Ta2H (ditantalum hydride) in P23 by r2SCAN -> volume 13.0 Å³/atom
CsAu4Sb2 in Pbam by r2SCAN+rVV10 -> volume 27.0 Å³/atom
Na2Zn(CO3)2 in R-3 by r2SCAN -> volume 10.4 Å³/atom
CaBeO2 in I-42d by r2SCAN -> volume 10.1 Å³/atom
UAu2Bi2 in P6_3/mmc by r2SCAN -> volume 28.3 Å³/atom
HfPd in Pm-3m by r2SCAN -> volume 18.1 Å³/atom
CuMnWO6 in P-42_1m by r2SCAN -> volume 10.3 Å³/atom
CaGd2O4 in Cmcm by r2SCAN -> volume 14.7 Å³/atom